First-principles data

According to DD-PBE0 on HSE06 geometries, B on Ga's site next to a vacancy of As in zinc-blende GaAs [F-43m] (charge 0, spin 1/2, about Cs symmetry, nucleus: As with 4 Ga at 2.45 to 2.46 Å, 5.87 Å from the atom with the most spin) (remark: this charge is never the stable one) has a ⁷⁵As nuclear quadrupole coupling constant of 10.4 MHz and a spin density integrated over the atom's Voronoi cell of 0.021 electrons.